DFT results

Q: What does r2SCAN+rVV10 give for a slab model of the orthorhombic Pca21 HfO2 (111) surface (free-standing, 2 cation layers) (polar along c, 4 O removed from each face per 45 Å² cell and 2 F added per O removed, polarity labels refer to the as-cut slab) (remark: not checked against measurements; the film left that phase as it relaxed, and what it became depends on the search; the phase may yet survive in DFT)?
A: The mean bond length of O bound to 3 cations (at the polarization's negative face) is 2.08 Å, the mean Bader charge of O bound to 3 cations (at the polarization's negative face) is -1.25 e, the mean bond length of O bound to 4 cations (at the polarization's negative face) is 2.24 Å and the mean Bader charge of O bound to 4 cations (at the polarization's negative face) is -1.31 e.